* tetragonal Hg3WN4 (I-42m), ε_[001] = -1%, uniaxial: GGA-PBEsol mean atomic volume 15.7 Å^3/atom
* rhombohedral In2B2N3As (R3m): GGA-PBEsol mean atomic volume 12.8 Å^3/atom
* tetragonal HfAu8 (I4/mmm): MACE-MPA-0 (machine-learned potential) mean atomic volume 18.3 Å^3/atom
* Ba2TiSnO6 (P4/mmm), +1.5% uniaxial strain along [001]: GGA-PBEsol mean atomic volume 13.4 Å^3/atom
* trigonal Al3B3Sb4As2 (P3m1), -0.8% biaxial strain parallel to (0001): PET-OMAD-S (machine-learned potential) mean atomic volume 21.1 Å^3/atom
* B19 MoRh (Pmma), -1.2% uniaxial strain along [100]: r²SCAN mean atomic volume 14.5 Å^3/atom
* rhombohedral Cd3Hg2STe4 (R3m): GGA-PBEsol mean atomic volume 32.3 Å^3/atom
* orthorhombic HfVAl2N2 (Amm2): GGA-PBEsol mean atomic volume 12.2 Å^3/atom